Simulation summary

Calculations on Ag2Au3 (space group I4/mmm, tetragonal) with DFT-r2SCAN (remark: metallic, and in good metals electrons carry most of the heat) yield an electronic thermal conductivity by Wiedemann Franz at 300 K of 240 W/(m K), a bulk over shear modulus of 5.13, a longitudinal sound speed of 3.30 km/s, a transverse sound speed of 1.30 km/s, a mean sound speed of 1.47 km/s, a Debye temperature of 169 K and a minimum lattice thermal conductivity of 0.49 W/(m K).